transition-state theory on r²SCAN+rVV10 predicts that the reaction Si-O + HF → Si-F + H-O of one molecule with one Si-O bond in Hf2Si2O5N2 with an amorphous structure (at one 1.6 Å bond picked for a low transition state, with the attacked Si bonded to 3 O and 1 N, and the leaving O to 1 Si and 1 Hf at an angle of 137° to the bond) (remark: not checked against measurements; a learned potential made the glass; other bonds change too; the search is unsure in glasses with a metal; the highest of 2 saddles; the attacked bond doesn't fully break; no tunnelling or back reaction) has a log₁₀ of the pseudo-first-order rate constant per bond in s⁻¹, in equilibrium with gas at 1 bar and 400 °C of 8.7 and a log₁₀ of the pseudo-first-order rate constant per bond in s⁻¹, in equilibrium with gas at 1 bar and 900 °C of 7.3.
transition-state theory on r²SCAN+rVV10 gives the reaction Si-O + H2O → Si-OH + H-O of one molecule with one Si-O bond in MgSiO3 with an amorphous structure (attack at the Si of one SiO4 unit, 1.62 Å bond taken as typical, leaving O shared by 2 Si with a bridging angle of 122°) (remark: not checked against measurements; a learned potential made the glass; other bonds change too; the search is unsure in glasses with a metal; the highest of 2 saddles; rough, as the saddle's unstable mode wasn't resolved; the attacked bond doesn't fully break; no tunnelling or back reaction) a log₁₀ of the pseudo-first-order rate constant per bond in s⁻¹, in equilibrium with gas at 1 bar and 400 °C of -1.9 and a log₁₀ of the pseudo-first-order rate constant per bond in s⁻¹, in equilibrium with gas at 1 bar and 900 °C of 0.9.
transition-state theory on r²SCAN+rVV10 gives the reaction Si-H + HF → Si-F + H2 of one molecule with one Si-H bond in amorphous H12Si108 (a-Si:H, 10 at.% H) (attack on Si at one representative 1.5 Å bond, its nearest-neighbour distances being 1.50 Å to H and 2.30, 2.30 and 2.36 Å to Si, with the outgoing H attached to 1 Si) (remark: not checked against measurements; a learned potential made the glass; some cells of the glass have a lower form; no tunnelling or back reaction) a log₁₀ of the pseudo-first-order rate constant per bond in s⁻¹, in equilibrium with gas at 1 bar and 400 °C of -2.5 and a log₁₀ of the pseudo-first-order rate constant per bond in s⁻¹, in equilibrium with gas at 1 bar and 900 °C of 1.3.
transition-state theory on r²SCAN+rVV10 predicts that the reaction P=O + H2O → P(OH)-OH of one molecule with one P=O bond in B- and P-doped silica glass with B:P:Si = 3:2:14 (simulated as Si28B6P4O75) (at one 1.45 Å bond picked as typical, with the attacked P bonded to O at 1.45, O at 1.57, O at 1.57 and O at 1.58 Å, and the double bond's O to P at 1.45 Å, the 1st of 2 such) (remark: not checked against measurements; the glass is a bond-switching model; other bonds change too; may be several orders of magnitude too high; no tunnelling or back reaction) has a log₁₀ of the pseudo-first-order rate constant per bond in s⁻¹, in equilibrium with gas at 1 bar and 25 °C of -10.4.
transition-state theory on r²SCAN+rVV10 predicts that the reaction Si-O + H2O → Si-OH + H-O of one molecule with one Si-O bond in Zn2SiO4 with an amorphous structure (at one 1.6 Å bond between the attacked Si (bonded to 4 O) and the leaving O (bonded to 1 Si and 1 Zn, bond angle 109°), selected for its low transition state) (remark: not checked against measurements; a learned potential made the glass; other bonds change too; may be several orders of magnitude too high; the search is unsure in glasses with a metal; the highest of 2 saddles; no tunnelling or back reaction) has a log₁₀ of the pseudo-first-order rate constant per bond in s⁻¹, in equilibrium with gas at 1 bar and 25 °C of 0.2.